Simulation summary

Sn₃Ga (Pm3̄m); HISS; calculated E_gap: 0.00 eV